Computed values

formula  symmetry  system  method  remark  result
tetragonal Al4P3As  P-4m2  -  mTASK  -  computed maximum gap around the Fermi energy 2.579 eV; computed ε(lowest unoccupied) − ε(highest occupied) 2.579 eV
Mg3ZnO4  P4/nmm  (100) surface, 7.5 Å film  HISS  -  ionization potential 5.6 eV
hexagonal V-Fe-Pt compound V2FePt6  P-62m  -  GGA-PBEsol  not the ground state  volume 14 Å^3/atom
Ag2MnSnS4  I-4  Sb substituting for Sn, 1 in 4  optPBE-vdW  doubtful: it includes the strain energy of another functional's geometry  energy of substitution 1.2 eV
orthorhombic Ag2GeTe3  Cmc21  -  PET-OMat-S (machine-learned potential)  -  lowest Γ-point phonon frequency excluding acoustic modes (imaginary reported as negative) 18.26 cm⁻¹
TiNb3Co8Al4  Pm-3m  -  MACE-MPA-0 (machine-learned potential)  -  formation energy -0.5 eV atom⁻¹
MnP-type MoAs  Pnma  -  HSEsol  -  computed band gap E_g 0.0 eV
cubic rubidium lithium cadmium fluoride Rb2LiCdF6  Fm-3m  -  GGA-PBEsol  -  lattice constant a 8.399 angstrom; crystal density 4.532 g/cc; ⟨d_NN⟩ 2.249 angstrom; mean bond length at the Rb site for 12-fold coordination 2.970 angstrom
cubic lanthana  -  point defect Ta_La (site 1 of 2), 1/16 substitution  r2SCAN+rVV10  -  total spin moment m_s of the cell 1.926 Bohr magnetons; maximum spin magnetic moment on a single atom 0.039 Bohr magnetons
rhombohedral Hf3S3Se2Te  R3  -  HSE06+D3  -  volume 25 Å^3/atom
hexagonal Hf4C2AsS  P-6m2  (11-20)-oriented surface, slab thickness = 6.7 Å  GGA-PBEsol  -  average DOS within approximately ±0.2 eV of the Fermi level 0.383 states/eV per atom
HfZrSn2Se8  P-1  -  r²SCAN  -  average DOS within approximately ±0.4 eV of the Fermi level 0.238 states/eV per atom